Simulation summary

Q: What does transition-state theory with Eckart tunneling on CCSD(T)//ωB97X-D3(BJ) give for the gas-phase reaction SnHCl + H2 → SnH2 + HCl (remark: the same calculation in ωB97M-V missed its lab check on rates; its basis overbinds saddles with such heavy atoms, so the barrier is probably too low)?
A: The log10 rate constant (cm3 molecule-1 s-1, 100 °C, high-P limit) is -27.8, the log10 rate constant (cm3 molecule-1 s-1, 200 °C, high-P limit) is -24.4, the log10 rate constant (cm3 molecule-1 s-1, 300 °C, high-P limit) is -22.1 and the log10 rate constant (cm3 molecule-1 s-1, 400 °C, high-P limit) is -20.6.

Q: What does transition-state theory with Eckart tunneling on PW6B95-D3(BJ)//ωB97X-D3(BJ) give for the gas-phase reaction Ti(CH3)Cl3 + H2O2 → Ti(OOH)Cl3 + CH4 (remark: the same calculation in ωB97M-V missed its lab check on rates)?
A: The log10 rate constant (cm3 molecule-1 s-1, 100 °C, high-P limit) is -19.1, the log10 rate constant (cm3 molecule-1 s-1, 200 °C, high-P limit) is -18.3, the log10 rate constant (cm3 molecule-1 s-1, 300 °C, high-P limit) is -17.7 and the log10 rate constant (cm3 molecule-1 s-1, 400 °C, high-P limit) is -17.3.

Task: estimate the transition-state theory with Eckart tunneling on CCSD(T)//ωB97X-D3(BJ) result for the gas-phase reaction between AlH(CH3)2 and atomic F yielding AlH(CH2)(CH3) and HF by abstraction (remark: this method's rates of abstraction were about tenfold off measurements; in ωB97M-V at 300 °C it's limited by collisions, so only an upper bound; overstated, as the saddle lies below the reactants; the pair may be trapped as a complex).
Answer: log10 rate constant (cm3 molecule-1 s-1, 100 °C, high-P limit) -9.2, log10 rate constant (cm3 molecule-1 s-1, 200 °C, high-P limit) -9.2, log10 rate constant (cm3 molecule-1 s-1, 300 °C, high-P limit) -9.1 and log10 rate constant (cm3 molecule-1 s-1, 400 °C, high-P limit) -9.1

Task: estimate the transition-state theory with Eckart tunneling on r²SCAN-D4//ωB97X-D3(BJ) result for the gas-phase oxidative addition Pt(PF3)3 + HI → PtHI(PF3)3 (remark: the same calculation in ωB97M-V missed its lab check on rates; a lower saddle may exist; part of the path wasn't followed, so the barrier may be higher; overstated, as the saddle lies below the reactants; may be far slower at low pressure).
Answer: log10 rate constant (cm3 molecule-1 s-1, 100 °C, high-P limit) -10.9, log10 rate constant (cm3 molecule-1 s-1, 200 °C, high-P limit) -11.3, log10 rate constant (cm3 molecule-1 s-1, 300 °C, high-P limit) -11.6 and log10 rate constant (cm3 molecule-1 s-1, 400 °C, high-P limit) -11.8

Q: What does transition-state theory with Eckart tunneling on PBE0-D3(BJ)//ωB97X-D3(BJ) give for the gas-phase abstraction SiH(N(CH3)2)3 + CH3 → Si(N(CH3)2)3 + CH4?
A: The log10 rate constant (cm3 molecule-1 s-1, 100 °C, high-P limit) is -15.1, the log10 rate constant (cm3 molecule-1 s-1, 200 °C, high-P limit) is -14.6, the log10 rate constant (cm3 molecule-1 s-1, 300 °C, high-P limit) is -14.2 and the log10 rate constant (cm3 molecule-1 s-1, 400 °C, high-P limit) is -13.9.

Task: estimate the transition-state theory with Eckart tunneling on PBE0-D3(BJ)//ωB97X-D3(BJ) result for the gas-phase reaction SiF2(OH)2 + H2O → SiF(OH)3 + HF (remark: the same calculation in ωB97M-V missed its lab check on rates).
Answer: log10 rate constant (cm3 molecule-1 s-1, 100 °C, high-P limit) -26.7, log10 rate constant (cm3 molecule-1 s-1, 200 °C, high-P limit) -24.2, log10 rate constant (cm3 molecule-1 s-1, 300 °C, high-P limit) -22.5 and log10 rate constant (cm3 molecule-1 s-1, 400 °C, high-P limit) -21.3

Task: estimate the transition-state theory with Eckart tunneling on PBE0-D3(BJ)//ωB97X-D3(BJ) result for the gas-phase protolysis GeCl3F + HF → GeCl2F2 + HCl (remark: the same calculation in ωB97M-V missed its lab check on rates).
Answer: log10 rate constant (cm3 molecule-1 s-1, 100 °C, high-P limit) -26.7, log10 rate constant (cm3 molecule-1 s-1, 200 °C, high-P limit) -23.8, log10 rate constant (cm3 molecule-1 s-1, 300 °C, high-P limit) -22.0 and log10 rate constant (cm3 molecule-1 s-1, 400 °C, high-P limit) -20.7

Task: estimate the transition-state theory with Eckart tunneling on ωB97M-V//ωB97X-D3(BJ) result for the gas-phase protolysis Ga(C2H5)2(NH2) + NH3 → Ga(C2H5)(NH2)2 + C2H6 (remark: this method missed its lab check on rates).
Answer: log10 rate constant (cm3 molecule-1 s-1, 100 °C, high-P limit) -25.5, log10 rate constant (cm3 molecule-1 s-1, 200 °C, high-P limit) -23.1, log10 rate constant (cm3 molecule-1 s-1, 300 °C, high-P limit) -21.3 and log10 rate constant (cm3 molecule-1 s-1, 400 °C, high-P limit) -20.0